Computed values

We ran HISS on O interstitial in 1:4:1 (In:Ga:Zn) amorphous In-Ga-Zn oxide (at a site where it rests at charge 0 as a peroxide ion, with O bonded to Ga at 1.84 Å, Zn at 2.04 Å, and O bonded to In at 2.22 Å, Ga at 2.28 Å, Fermi level at the conduction band minimum, against ½O2) (remark: a learned potential made the glass; not checked against measurements, and a related check on crystals missed; one site in one model; includes a lasting rearrangement of the glass) and found that its formation energy (charge 0) is 1.12 eV and its formation energy (charge -2) is -2.84 eV.
We ran HISS on interstitial chlorine in amorphous indium gallium oxide (In:Ga = 3:1) (for EF at the CB minimum and ½Cl2 as the reservoir, at the position where Cl settles at charge -1 as chloride, with bond distances to In of 2.63, 2.72 and 2.84 Å) (remark: a learned potential made the glass; not checked against measurements; one site in one model) and found that its formation energy (charge -1) is -0.42 eV.
We ran HSE on a substitutional fluorine impurity (F_O) in amorphous In-Ga-Zn-O of composition In:Ga:Zn = 3:1:1 (O site originally coordinated by three In at 2.03, 2.06 and 2.09 Å, Fermi level at the CBM, relative to ½F2 and ½O2) (remark: a learned potential made the glass; not checked against measurements; one site in one model) and found that its formation energy (charge +1) is -1.61 eV.
When CH2C(C)CH2 adsorbed on Mo/N-terminated β-Mo2N(001) is calculated with rev-vdW-DF2 (remark: this method missed its lab check), the formation energy (against CH4(g) and H2(g)) is 2.60 eV.
When single hydrogen atom at an oxygen vacancy site in amorphous In-Ga-Zn oxide, cation ratio In:Ga:Zn = 5:1:6 (site-averaged, Fermi level at the conduction band minimum (n-type limit), ½O2 and ½H2 references) is calculated with HISS (remark: a learned potential made the glass; not checked against measurements; some of its traps are shallow in r2SCAN, and may ionise in a larger cell), the formation energy (charge -1) is 4.72 eV.
We ran HISS on an O vacancy near the interface of amorphous Al2O3 on amorphous InGaZnO4 (0.7 Å into the amorphous InGaZnO4 from interface 2, at a site bonded to 1 Al + 1 Ga + 1 In, Fermi level at the VBM of amorphous InGaZnO4, against O2 molecules) (remark: one site in one model; not checked against measurements) and found that its formation energy (charge +1) is 2.71 eV and its formation energy (charge 0) is 5.09 eV.
When TaH2 adsorbed on Si-terminated TaSi2(10-12) is calculated with r2SCAN+rVV10//rev-vdW-DF2 (remark: the same calculation in rev-vdW-DF2 missed its lab check; the surface itself rearranges), the formation energy (against Ta(s) and H2(g)) is -0.43 eV.
When vacant O site near the junction of HfO2 with the (001) surface of Si (2.6 Å into the amorphous HfO2 from interface 2, the lower (001) face of Si against HfO2, at a site bonded to 3 Hf, Fermi level at the VBM of Si, against O2 molecules) is calculated with HISS (remark: one site in one model; not checked against measurements), the formation energy (charge +1) is 4.70 eV and the formation energy (charge 0) is 6.56 eV.
When BH2 on O/Mo(110) at an O precoverage of 8.0 atoms/nm² (1.12 nm² surface supercell) is calculated with RPBE//rev-vdW-DF2 (remark: the same calculation in rev-vdW-DF2 missed its lab check on clean surfaces), the formation energy (against BH3(g) and H2(g)) is -1.26 eV and the change in adsorption energy from the clean surface (positive if weaker) is 0.79 eV.
When CCHCHC(C)O adsorbed on Ir(211) is calculated with optB88-vdW//rev-vdW-DF2 (remark: the same calculation in rev-vdW-DF2 missed its lab check), the formation energy (against CH4(g), H2O(g) and H2(g)) is 5.28 eV.
We ran RPBE//rev-vdW-DF2 on MoF adsorbed on Si-terminated tetragonal MoSi2(112) (remark: the same calculation in rev-vdW-DF2 missed its lab check; some starts fell apart, so it may be short-lived) and found that its formation energy (against Mo(s), HF(g) and H2(g)) is -1.16 eV.
When one F atom replacing one O atom in amorphous In-Ga oxide (In:Ga atomic ratio 2:1) (O site originally coordinated by two Ga (1.92, 1.93 Å) and two In (2.12, 2.17 Å), Fermi level at the CBM, relative to ½F2 and ½O2) is calculated with HSE (remark: a learned potential made the glass; not checked against measurements; one site in one model), the formation energy (charge +1) is -0.76 eV and the formation energy (charge -1) is 2.23 eV.
We ran RPBE//rev-vdW-DF2 on cyclo-C(CCH2)CHCH(O)CHCH adsorbed on Ru(10-11) (remark: the same calculation in rev-vdW-DF2 missed its lab check) and found that its formation energy (against CH4(g), H2O(g) and H2(g)) is 8.81 eV.
When Sc(CH3C(CH2)CH3)Cp2 adsorbed on Al/Sc-terminated Al3Sc(111) is calculated with r2SCAN+rVV10//rev-vdW-DF2 (remark: the same calculation in rev-vdW-DF2 missed its lab check; some starts fell apart, so it may be short-lived), the formation energy (against Sc(s), CH4(g) and H2(g)) is 12.86 eV.
When CF3C(O)CC(CF3)O/Rh(111) is calculated with RPBE//rev-vdW-DF2 (remark: the same calculation in rev-vdW-DF2 missed its lab check), the formation energy (against H2O(g), CH4(g), HF(g) and H2(g)) is 12.09 eV.
When atomic N adsorbed on Si-terminated CoSi2(111) precovered with 16.1 Si per nm² (1.12 nm² cell) is calculated with RPBE//rev-vdW-DF2 (remark: the same calculation in rev-vdW-DF2 missed its lab check on clean surfaces; the surface itself rearranges), the formation energy (against NH3(g) and H2(g)) is 1.57 eV and the change in adsorption energy from the clean surface (positive if weaker) is -0.20 eV.
When Ru(Me-amd)2 adsorbed on Ru/Si-terminated CsCl-type RuSi(110) (Me-amd: N,N'-dimethylacetamidinate) is calculated with r2SCAN+rVV10//rev-vdW-DF2 (remark: the same calculation in rev-vdW-DF2 missed its lab check), the formation energy (against Ru(s), CH4(g), NH3(g) and H2(g)) is 8.05 eV.
We ran r²SCAN on an O vacancy near the interface of amorphous SiO2 on amorphous InGaZnO4 (model 2) (2.9 Å into the amorphous SiO2 from interface 1, at a site bonded to 2 Si, Fermi level at the VBM of amorphous InGaZnO4, against O2 molecules) (remark: one site in one model; includes a wider rearrangement of the stack; not converged with the cell's size; not checked against measurements) and found that its formation energy (charge +2) is 0.74 eV.
When Ta(CH3C(CH2)CH3)Cl4 adsorbed on Al-terminated Al3Ta(110) is calculated with rev-vdW-DF2 (remark: this method missed its lab check; some starts fell apart, so it may be short-lived), the formation energy (against Ta(s), CH4(g), HCl(g) and H2(g)) is -1.97 eV.
We ran HISS on hydrogen at an interstitial site near the junction of orthorhombic-phase Hf0.5Zr0.5O2(100) and amorphous SiO2 (4.1 Å into the orthorhombic Hf0.5Zr0.5O2 from interface 1, bonded to 1 O at charge +1, bonded to 1 Hf + 1 Zr at charge -1, Fermi level at the VBM of orthorhombic Hf0.5Zr0.5O2, against H2 molecules) (remark: one site in one model; the H stays a proton, with its electrons on the stack's own atoms; not checked against measurements) and found that its formation energy (charge 0) is 2.59 eV.
We ran HSE06 (relaxed in HSE06) on interstitial O in amorphous Ga-Zn oxide (Ga:Zn = 1:5) (at a site where it rests at charge 0 as a peroxide ion, with O bonded to Zn at 1.93 Å, Zn at 2.08 Å, and O bonded to Zn at 1.94 Å, Zn at 1.98 Å, Fermi level at the conduction band minimum, against ½O2) (remark: a learned potential made the glass; not checked against measurements, and a related check on crystals missed; one site in one model; includes a lasting rearrangement of the glass) and found that its formation energy (charge -2) is -1.56 eV.
We ran HSE on oxygen interstitial (O_i) in low-density amorphous InGaZnO4, density 5.24 g/cc (at a site where it rests at charge 0 as a peroxide ion, with O bonded to Ga at 1.99 Å, In at 2.21 Å, and O bonded to Zn at 2.07 Å, In at 2.25 Å, Zn at 2.29 Å, Fermi level at the conduction band minimum, against ½O2) (remark: a learned potential made the glass; not checked against measurements, and a related check on crystals missed; one site in one model) and found that its formation energy (charge 0) is 0.81 eV.
When CH3C(CH)OH adsorbed on the Al/Co-terminated CoAl(110) surface is calculated with r2SCAN+rVV10//rev-vdW-DF2 (remark: the same calculation in rev-vdW-DF2 missed its lab check; the slab's lower magnetic state isn't used), the formation energy (against CH4(g), H2O(g) and H2(g)) is 2.35 eV.
We ran r²SCAN on an interstitial N2 molecule in amorphous In-Ga-Zn oxide (In:Ga:Zn = 4:2:3) (at a site beside a void where it rests at charge 0 as an N2 molecule, with N bonded to no metal, and N bonded to no metal, Fermi level at the conduction band minimum, against N2 gas) (remark: a learned potential made the glass; not checked against measurements; without dispersion; one site in one model) and found that its formation energy (charge 0) is 1.42 eV.
When Al(EtCp)Cl adsorbed on Al/Ir-terminated IrAl(110) is calculated with RPBE//rev-vdW-DF2 (remark: the same calculation in rev-vdW-DF2 missed its lab check), the formation energy (against Al(s), CH4(g), HCl(g) and H2(g)) is 5.36 eV.
We ran r²SCAN on N on O's site in amorphous In-Zn oxide (In:Zn = 1:3) (at an O site originally bonded to Zn at 1.95 Å, Zn at 1.99 Å, Zn at 2.04 Å, In at 2.08 Å, Fermi level at the conduction band minimum, against ½N2 and ½O2) (remark: a learned potential made the glass; not checked against measurements, and a related check on crystals missed; one site in one model; may include the glass's own relaxation) and found that its formation energy (charge +1) is 4.99 eV and its formation energy (charge -1) is 4.26 eV.
We ran RPBE//rev-vdW-DF2 on Ta((CH3)3CN)(NH3) adsorbed on N-terminated ε-TaN(10-11) (remark: the same calculation in rev-vdW-DF2 missed its lab check) and found that its formation energy (against Ta(s), CH4(g), NH3(g) and H2(g)) is 2.83 eV.
We ran HSE on Cl on O's site in amorphous In-Ga-Zn oxide (In:Ga:Zn = 4:1:1) (at an O site originally bonded to In at 2.11 Å, In at 2.11 Å, In at 2.11 Å, Fermi level at the conduction band minimum, against ½Cl2 and ½O2) (remark: a learned potential made the glass; not checked against measurements; one site in one model; may include the glass's own relaxation) and found that its formation energy (charge +1) is 1.95 eV and its formation energy (charge -1) is 3.46 eV.
When oxygen vacancy near the a-HfO2/a-In2O3 interface (interface 2, depth 4.2 Å into a-HfO2, first shell of 3 Hf, Fermi energy at the a-In2O3 VBM, molecular O2 as reference) is calculated with HSE (remark: one site in one model; a lower structure may be missing; not checked against measurements), the formation energy (charge +2) is -0.53 eV.
We ran RPBE//rev-vdW-DF2 on NiAl(110) slab with Al/Ni termination carrying adsorbed Al(N(CH3)2)2 (remark: the same calculation in rev-vdW-DF2 missed its lab check) and found that its formation energy (against Al(s), CH4(g), NH3(g) and H2(g)) is 3.50 eV.
When interstitial H near the interface of SiO2 on the polar faces of 4H-SiC (2.0 Å into the amorphous SiO2 from interface 2, the C face, (000-1), of 4H-SiC against SiO2, bonded to 1 O at charge +1, bonded to 1 C at charge -1, Fermi level at the VBM of 4H-SiC, against H2 molecules) is calculated with HSE (remark: one site in one model; its depth differs with its charge; not checked against measurements), the formation energy (charge -1) is 1.96 eV.
We ran GGA-PBEsol on a lone aluminum atom adsorbed on the (331) plane of its own fcc crystal (Al) (larger simulation cell, 135 sites, ideal bulk termination) (remark: not checked against measurements) and found that its formation energy (against the bulk) is 0.16 eV.